Calculated properties

Within r2SCAN+U with spin-orbit coupling, MnHfO3 [R3c, rhombohedral] is found to have a θ_cant of 0.18 degrees and a net canted moment per magnetic ion of 0.014 μB.
Within classical Monte Carlo in a field (on HSE06's couplings and r2SCAN+U's moments), AlVO3 [R3c, rhombohedral] is found to have a volumetric ΔS_max magnitude (0–5 T) of 67 mJ/(cm³ K) and a maximum magnetocaloric entropy change per unit mass at 5 T of 14.8 J/(kg K).
ScTeI [Pmmn, orthorhombic] was studied in diffusion Monte Carlo on cohesion (with LDA's fixed nodes), where its DMC cohesive energy equals 3.97 eV/atom.
Within r2SCANh, Pb3(AsO4)2 [C2/c, monoclinic] is found to have an E_form of -1.4 eV/atom. Measurements on Pb3(AsO4)2 (phase not stated) find a formation enthalpy of -1780.2 kJ/mol (single crystal, 298.15 K).
Within DFT (r2SCAN), Mn2Co4Ga [R-3m, rhombohedral] is found to have a volume of 12 A^3/atom.
Within DFT-PBEsol, Pd2CoIn [I4/mmm, tetragonal] is found to have a volume of 15 A^3/atom.
Within DFT (r2SCAN), BaZnSnSe4 [P31, trigonal] is found to have a ρ_calc of 4.90 g/cc, a signed distance to the hull of all other phases (positive above) of -8 meV per atom and a cohesive energy Ec of 3.56 eV/atom. Experimentally, BaZnSnSe4 (orthorhombic) has a density of 5.081 g/cm³ (calculated from X-ray cell).
Within DFT (r2SCAN), GdIn3O6 [P2/c, monoclinic] is found to have a ρ_calc of 7.21 g/cc, a signed distance to the hull of all other phases (positive above) of 34 meV per atom and a cohesive energy Ec of 5.11 eV/atom.
α-hexacelsian (BaAl2Si2O8) was studied in r2SCAN+rVV10, where its E_form equals -3.3 eV/atom. When BaAl2Si2O8 (phase not stated) is measured, the formation enthalpy is -4222.1 kJ/mol (298 K).
Within DFT (r2SCAN), Mg6FeRu3 [R32] is found to have a bulk modulus of 96 GPa.
Within r2SCANh, PrY3H6 [R-3m, rhombohedral] is found to have a ρ_calc of 4.67 g/cc and a signed distance to the hull of all other phases (positive above) of 42 meV per atom.
Within DFT (r2SCAN), Pa2NiC2 [I4/mmm, tetragonal] is found to have a shear modulus μ of 67 GPa and a Young's modulus of 177 GPa.
Within DFT (r2SCAN), Ba2NiIrO6 [R-3m, rhombohedral] is found to have a shear modulus μ of 43 GPa and a Young's modulus of 115 GPa.
Within DFT (r2SCAN), ScVCoB6 [Pbam, orthorhombic] is found to have a net spin moment of 0.0 μB/atom.
BaCrS2 [P4/nmm, tetragonal] was studied in DFT (r2SCAN), where its ρ_calc equals 4.32 g/cc, its signed distance to the hull of all other phases (positive above) equals 14 meV per atom and its cohesive energy Ec equals 4.52 eV/atom.
Within DFT (r2SCAN), Ag4Cu5O10 [P-1, triclinic] is found to have a calculated bandgap energy of 0.0 eV.
CaSn2P2 [R-3m, rhombohedral] was studied in rev-vdW-DF2, where its net spin moment equals 0.0 μB/atom.
Within DFT (r2SCAN), ordered Zr0.5Ti0.5Zn2 [F-43m, cubic] is found to have a net spin moment of 0.4 μB/atom.
Within DFT (r2SCAN), CrIr2Ag [C2/m] is found to have an E_form of -0.1 eV/atom.
Au2GeMoO6 [C2, monoclinic] was studied in DFT (r2SCAN), where its volume equals 14 A^3/atom.
Within r2SCAN with spin-orbit coupling, self-consistent, Fe6C [P-31m, trigonal] is found to have a self-consistent r2SCAN magnetocrystalline anisotropy constant K of 3.48 MJ/m³ and a self-consistent r2SCAN magnetic anisotropy energy per magnetic atom of 0.281 meV.
Y2Ge [Pnnm, orthorhombic] was studied in DFT (r2SCAN) (remark: the magnetic order is undecided), where its maximum local magnetic moment equals 0.28 μB, its magnetization equals 0.16 T, its absolute spin polarisation at the Fermi level equals 56 % and its min(E_non-FM) − EFM equals 2 meV per magnetic atom.
Within DFT (r2SCAN), Mg2Ta2O5 [P-1, triclinic] is found to have a ρ_calc of 8.09 g/cc, a signed distance to the hull of all other phases (positive above) of 65 meV per atom, a cohesive energy Ec of 6.49 eV/atom and a DOS(EF) of 0.08 per eV per atom.
NbMo2Mn2C [P41212, tetragonal] was studied in DFT (r2SCAN), where its E_form equals -0.1 eV/atom.
Within DFT (r2SCAN), Ag3B2 [P-1, triclinic] is found to have a net spin moment of 0.0 μB/atom.
BaZnO [Cmcm, orthorhombic] was studied in DFT (r2SCAN), where its ρ_calc equals 6.23 g/cc, its signed distance to the hull of all other phases (positive above) equals 45 meV per atom, its cohesive energy Ec equals 3.94 eV/atom and its DOS(EF) equals 0.11 per eV per atom.
Within DFT (r2SCAN), Sr2CoSe4 [P21/c, monoclinic] (remark: the magnetic order is undecided) is found to have a maximum local magnetic moment of 1.87 μB, a magnetization of 0.13 T, an absolute spin polarisation at the Fermi level of 99 % and a min(E_non-FM) − EFM of 0.0 meV per magnetic atom.
Within DFT-PBEsol, Li2Ca9Ni2Pd5N4 [Pmm2, orthorhombic] (compare: mixture) is found to have a V0 (PBEsol) of 17.72 A^3/atom, a PBEsol formation enthalpy ΔHf at 0 K of -0.636 eV/atom and a maximum atomic moment m_max at the PBEsol level of 0.49 μB.
Within DFT (r2SCAN), V12Cu3Ga4AlN4 [P1, triclinic] is found to have a shear modulus μ of 138 GPa and a Young's modulus of 343 GPa.
Within DFT (r2SCAN), SrSc3As3 [P63/mmc] is found to have a ρ_calc of 3.90 g/cc, a signed distance to the hull of all other phases (positive above) of 269 meV per atom, a cohesive energy Ec of 4.36 eV/atom and a DOS(EF) of 0.33 per eV per atom.
Within DFT (r2SCAN), Mo2FeBe2 [P4/mbm] is found to have a net spin moment of 0.0 μB/atom.
Co3Ge [Fm-3m, cubic] was studied in DFT (r2SCAN), where its E_form equals 0.0 eV/atom.